DFT results

With r2SCAN+rVV10, we obtain for a film of monoclinic HZO(001) on titanium carbide (100) (remark: an idealized interface; this method failed its lab check) a static (relaxed-ion) inverse interfacial capacitance of 0.5 m²/F and an additional equivalent oxide thickness (EOT) including ionic relaxation of 0.2 Å.
With HSE06 hybrid DFT, we obtain for an aluminum arsenide (110)/Ga2AsP(100) [zincblende (110)] junction (remark: not checked against measurements) a VBO (AlAs relative to Ga2AsP) of -0.28 eV and a CBO (AlAs relative to Ga2AsP) of -0.06 eV.
Calculations on a film of LaMg(100) on CdZnTe2(001) [zincblende (100)] with r2SCAN+rVV10 (remark: this method failed a lab check: work of separation) yield a work of separation W_sep of 1.96 J m⁻².
Calculations on a film of zirconium(0001) on KErTe2(0001) with r2SCAN+rVV10 (remark: this method failed a lab check: work of separation) yield a work of separation W_sep of 0.31 J m⁻².
Calculations on a SrN2O6(110)/digallium pentatelluride (101) junction with r2SCAN+rVV10 with HSE06 band edges yield a VBO (SrN2O6 relative to Ga2Te5) of -4.26 eV and a CBO (SrN2O6 relative to Ga2Te5) of 0.03 eV.
With r2SCAN meta-GGA, we obtain for SiO2/Si(110):Sb_Si, interface site, graded model (incorporated dose: 1.59x10^14 at/cm2) (remark: another sort of site lies lower; a nearly equal site gives another shift; an idealized interface; this method failed its lab check) an E(impurity at interface) − E(impurity in bulk Si) of -0.10 eV.
With a dielectric-dependent hybrid+SOC, we obtain for the β-(InxGa1−x)2O3 (x = 0.125)/β-Ga2O3 interface on a (010) β-In0.25Ga1.75O3 substrate a CBO (β-Ga2O3 relative to β-In0.25Ga1.75O3) of 0.180 eV, a calculated bandgap of β-In0.25Ga1.75O3 of 4.747 eV and a calculated bandgap of β-Ga2O3 of 4.856 eV.
With r2SCAN+rVV10, we obtain for P42/mnm MoO2(101) on Pm-3m YAg(110) a work of separation W_sep of 2.87 J m⁻² and a shortest nearest-neighbor distance across the interface of 2.12 Å.
With r2SCAN+rVV10, we obtain for a film of chromium dioxide (110) on boron phosphide (110) (remark: this method failed a lab check: work of separation) a work of separation W_sep of 2.42 J m⁻².
With r2SCAN with HSE06 band edges, we obtain for a ScNi contact to c-BN(001) (remark: this method failed its lab check) a ΦBn of 3.48 eV and a ΦBp of 2.31 eV.
With r2SCAN+rVV10 with HSE06 band edges, we obtain for the PtCoO2(11-20)/tellurium dioxide (101) interface (remark: this method failed a lab check: a barrier's change between two metals on one substrate) a ΦBn of 1.98 eV and a ΦBp of 2.15 eV.
Calculations on a film of chromium aluminum carbide (0001) on magnesium heptaboride (011) with r2SCAN+rVV10 yield a shortest nearest-neighbor distance across the interface of 2.01 Å and a potential step due to the interface dipole of 0.12 eV.